Calculated properties

With HSEsol, we obtain for Ag<sub>3</sub>Cu<sub>5</sub>Ti (Imm2) (remark: doubtful: it includes the strain energy of another functional's geometry) an enthalpy of mixing ΔH<sub>mix</sub> from the I4/mmm end members TiCu<sub>8</sub> and TiAg<sub>8</sub> of 73.25 meV atom⁻¹.

Calculations on Ag<sub>5</sub>Cu<sub>3</sub>Ti (Imm2) with HSEsol (remark: doubtful: it includes the strain energy of another functional's geometry) yield an enthalpy of mixing ΔH<sub>mix</sub> from the I4/mmm end members TiCu<sub>8</sub> and TiAg<sub>8</sub> of 59.71 meV atom⁻¹.